## AlTi (space group P4/mmm), unsupported (111) film with a thickness of 3.01 nm, made, hkl and uvw in the 4-atom cell basis, number of atomic layers = 13, temperature 300 K, transport direction [11-2]
r²SCAN results
remark: not checked against measurements; magnetic here, unlike the bulk, perhaps spuriously; functionals differ widely on its moments
ballistic conductance per width: 18.2 G₀/nm
ballistic conductance per cross-sectional area: 0.468 ×10¹⁵ S/m²
ratio to the bulk's ballistic conductance per area: 0.588
ratio to the bulk's conductivity (at the same constant relaxation time): 0.433
share of the ballistic conductance in the majority spin channel: 54 %

## Cu on the Ni site at the (111) twin boundary in MnP-type NiSi, on the Ni site under the strongest compression, 1 solute/1.14 nm²
r²SCAN results
remark: not checked against measurements
segregation energy from a substitutional site in bulk NiSi (negative if bound): -0.03 eV

## bixbyite In2O3, vanadium substitutional on In, charge +1, spin 1/2, on the In site with 6 O at a mean 2.19 Å, about C2 symmetry, nucleus: In with 6 O at 2.17 to 2.27 Å, 3.78 Å from the atom with the most spin, mean of 2 alike
DD-PBE0 on HSE06 geometries results
quadrupole coupling eQVzz/h of ¹¹⁵In: 161 MHz
net spin on the atom (in its Voronoi cell): 0.001 electrons

## SiC (space group F-43m), In on Si's site at the Si core of the 90° Shockley partial, Burgers vector 1/6⟨112⟩, line along ⟨110⟩, glide plane (111), core structure: glide set, with the double-period reconstruction, one defect per 12.3 Å of line
r²SCAN results
remark: this method missed its lab check in Si
binding energy to the dislocation (positive if they attract, Fermi level at mid-gap, charge +1 at the core and -1 in the bulk): 1.09 eV
binding energy to the dislocation (positive if they attract, charge +1): 2.53 eV
binding energy to the dislocation (positive if they attract, charge 0): 1.60 eV
binding energy to the dislocation (positive if they attract, charge -1): 1.21 eV

## corundum (Al2O3), point defect C_O, total magnetization (μB): 0 for q = +2, 1 for q = +1
DD-r²SCAN results
remark: it has rearranged away from the named sites; a lower electronic state was found; one charge is never the lowest (negative U); such values missed their lab check
relaxation energy (charge +2, from the geometry of charge +1): 2.37 eV
Huang Rhys factor (charge +2, from the geometry of charge +1): 32
effective phonon energy (charge +2, along the +2/+1 configuration coordinate): 69 meV
relaxation energy (charge +1, from the geometry of charge +2): 4.79 eV
Huang Rhys factor (charge +1, from the geometry of charge +2): 83
effective phonon energy (charge +1, along the +2/+1 configuration coordinate): 55 meV

## amorphous oxide with a metal composition of In:Ga:Zn = 4:1:1, In atom (bonded to 5 O; 3.48 Å from the defect) at an O vacancy with one H 4.0 Å away (charge -1; as H on metal; the missing O was bonded to 4 In; the metals nearest to the vacant site are In at 1.7 Å, In at 1.9 Å, In at 2.0 Å, Zn at 3.7 Å and Ga at 3.8 Å)
r²SCAN results
remark: such values missed their lab check, which had only other elements; a learned potential made the glass; metals trap two of the electrons, and in HSE06 such forms are almost never as stable as charge +1
quadrupole coupling C_Q of ¹¹⁵In: 284 MHz
field-gradient asymmetry η: 0.41

## TaN (space group P-62m), interstitial Na
r²SCAN results
Bader charge of Na: 0.72 e
magnetic moment of Na: 0 μB
relaxation volume: 12.5 Å³
shortest Na-N distance: 2.24 Å
shortest Na-Ta distance: 2.27 Å

## Si-Ge bond oxidation in an aqueous medium with H2SO5 as the oxidizing agent (SiGe represented by a Si(GeH3)(OH)2-GeH3 cluster), 3 extra explicit H2O, preassociated etchant at 1 mol/L, multistep oxidation
r²SCAN-D4/SMD//B3LYP-D4 results
remark: this method missed its lab check; ωB97M-V's barriers for Ge and SiGe are far above those from measured etch rates
Gibbs energy barrier at 25 °C (largest rise from the reactants or any minimum reached first): 54.1 kJ/mol
log10 of the Eyring rate per bond in s⁻¹ (25 °C, 1 mol/L of preassociated etchant): 3.3